We ran r2SCAN meta-GGA on an In atom (bonded to 6 O; 3.41 Å from the defect) at an O vacancy with one H 2.7 Å away (charge -1; as H on metal; the missing O was bonded to 1 Ga and 2 Zn; the metals nearest to the vacant site are Ga at 1.4 Å, Zn at 1.8 Å, Ga at 2.9 Å, Zn at 3.4 Å and Ga at 3.7 Å) in amorphous InGaZnO4 of low density (5.53 g/cm³) (remark: not checked against measurements; a learned potential made the glass; metals trap two of the electrons, and in HSE06 such forms are almost never as stable as charge +1; without the cell's charged background, about 0.2 eV higher per unit of positive charge; with the core hole its sign may differ) and found that its initial-state In 1s binding-energy shift (relative to its element's mean in the defect-free film) is -0.11 eV and its initial-state In 1s binding-energy shift (relative to the same atom without the defect) is -0.41 eV. When the point defect As(O) in monoclinic ZrO2 in No. 14 (O site, CN = 3 (Zr), d_avg = 2.09 Å, M = 0 μB (q = +1), 1 μB (q = 0), metastable at q = +1) is calculated with HISS (remark: it has rearranged away from the named sites; a lower electronic state was found; one charge is never the lowest (negative U); the carrier changes its orbital on the way; from an extrapolated curve; such barriers missed their lab check, and real ones can be far lower), the classical capture barrier from the configuration-coordinate curves (electron capture at charge +1) is 0.00 eV. When a Zn atom (bonded to 4 O; 2.80 Å from the defect) at an O vacancy (charge +2; the missing O was bonded to 2 In and 1 Zn; nearest metals In at 2.3 Å, In at 2.5 Å, Zn at 2.8 Å, Ga at 2.9 Å and Ga at 3.0 Å) in amorphous oxide with a metal composition of In:Ga:Zn = 2:1:3 is calculated with LAK on r²SCAN geometries (remark: such values missed their lab check; a learned potential made the glass; the sign means little, as η is near 1), the quadrupole coupling C_Q of ⁶⁷Zn is 36.3 MHz. We ran r²SCAN+rVV10 on the reaction N-Ta(NH2)(NMe2)3* + NH3 → N-Ta(NH2)2(NMe2)2* + HNMe2 (co-reactant's ligand exchange; following N-H* + Ta(NMe2)5 → N-Ta(NMe2)4* + HNMe2 and then N-Ta(NMe2)4* + NH3 → N-Ta(NH2)(NMe2)3* + HNMe2; the grafted Ta is bonded to one NH of the surface) on β-Si3N4(0001) with 6.0 NH2 and 6.0 NH per nm² (1.50 nm² cell) and found that its zero-point correction to the activation barrier (from the adsorbed state) is -0.16 eV, its zero-point correction to the transition-state energy (relative to the separated reactants) is -0.03 eV, its zero-point correction to the adsorption energy before reaction is 0.13 eV and its zero-point correction to the reaction energy (from the separated reactants to the separated products) is 0.10 eV.